We ran r2SCAN meta-GGA on the orthorhombic Pb2SSe(1 0 0) surface (Pmn21) (t_film = 6.4 Å) and found that its mean distance to the nearest neighbour is 2.699 Å, its distance between the film's outermost nuclei is 4.217 Å and its shortest distance between two atoms is 2.506 Å.

When a (10-10) slab of Rb2AgRhCl6 (~12 Å thick, indexed on the ordered crystal's axes, outermost Rb replaced by K) is calculated with DFT (PBEsol), the mean distance to the nearest neighbour is 2.544 Å, the height between the outermost atoms is 9.753 Å and the distance from a replaced site to the nearest atom of the rest of the film is 3.101 Å.

We ran r2SCAN meta-GGA on the cubic CoPtZn2(1 1 0) surface (Fm-3m) (t_film = 4.2 Å) and found that its mean distance to the nearest neighbour is 2.593 Å, its distance between the film's outermost nuclei is 2.654 Å and its shortest distance between two atoms is 2.590 Å.

We ran r2SCAN meta-GGA on the trigonal YCr2O6(10-11) surface (P-31m) (t_film = 12.7 Å) and found that its mean distance to the nearest neighbour is 1.813 Å, its distance between the film's outermost nuclei is 11.88 Å and its shortest distance between two atoms is 1.628 Å.

We ran r2SCAN meta-GGA on the trigonal SrLa2(10-11) surface (P-3m1) (t_film = 15.5 Å) and found that its mean distance to the nearest neighbour is 3.677 Å, its distance between the film's outermost nuclei is 13.75 Å and its shortest distance between two atoms is 3.506 Å.

When the rhombohedral LaNi2Ga(10-10) surface (R-3m) (t_film = 12.0 Å) is calculated with r2SCAN meta-GGA, the mean distance to the nearest neighbour is 2.482 Å, the distance between the film's outermost nuclei is 10.77 Å and the shortest distance between two atoms is 2.325 Å.

We ran DFT (PBEsol) on the orthorhombic Tb2Co2Al(1 0 0) surface (Immm) (t_film = 4.0 Å) and found that its mean distance to the nearest neighbour is 2.445 Å, its distance between the film's outermost nuclei is 2.736 Å and its shortest distance between two atoms is 2.288 Å.

When the (10-10) surface of CePd2In (P63/mmc) (8.0 Å film) is calculated with DFT (PBEsol), the mean distance to the nearest neighbour is 2.733 Å, the distance between the film's outermost nuclei is 6.160 Å and the shortest distance between two atoms is 2.652 Å.

We ran r2SCAN meta-GGA on the (10-10) surface of Mg3RhAg2 (P-3m1) (7.8 Å film) and found that its mean distance to the nearest neighbour is 2.662 Å, its distance between the film's outermost nuclei is 6.745 Å and its shortest distance between two atoms is 2.531 Å.

We ran r2SCAN meta-GGA on the orthorhombic CrMnSb2O8(0 1 0) surface (Cmmm) (t_film = 9.9 Å) (remark: not the ground state) and found that its mean distance to the nearest neighbour is 1.956 Å, its distance between the film's outermost nuclei is 9.383 Å and its shortest distance between two atoms is 1.929 Å.

We ran r2SCAN meta-GGA on the γ-TaNO(0 0 1) surface (t_film = 6.4 Å) and found that its mean distance to the nearest neighbour is 1.930 Å, its distance between the film's outermost nuclei is 4.722 Å and its shortest distance between two atoms is 1.870 Å.

We ran r2SCAN meta-GGA on the monoclinic Hf2Co3Si4(0 0 1) surface (P21/c) (t_film = 7.2 Å) and found that its mean distance to the nearest neighbour is 2.337 Å, its distance between the film's outermost nuclei is 6.527 Å and its shortest distance between two atoms is 2.215 Å.

We ran DFT (PBEsol) on a (110) slab of Sr2Au2Bi (~14 Å thick, indexed on the ordered crystal's axes, outermost Sr replaced by La) and found that its mean distance to the nearest neighbour is 2.970 Å, its height between the outermost atoms is 11.46 Å and its distance from a replaced site to the nearest atom of the rest of the film is 2.955 Å.

We ran r2SCAN meta-GGA on the tetragonal WIr2In(1 1 0) surface (P4/mmm) (t_film = 12.1 Å) and found that its mean distance to the nearest neighbour is 2.685 Å, its distance between the film's outermost nuclei is 11.32 Å and its shortest distance between two atoms is 2.550 Å.

We ran r²SCAN+D3(BJ) on a two-dimensional (2D) nanosheet of romarchite (stannous oxide) (2-layer-thick film) and found that its mean distance to the nearest neighbour is 2.222 Å, its height between the outermost atoms is 7.190 Å and its mean spacing of the layers is 4.853 Å.

When the monoclinic Sc5SnTe5(1 0 0) surface (C2/m) (t_film = 6.1 Å) is calculated with r2SCAN meta-GGA, the mean distance to the nearest neighbour is 2.864 Å, the distance between the film's outermost nuclei is 4.516 Å and the shortest distance between two atoms is 2.778 Å.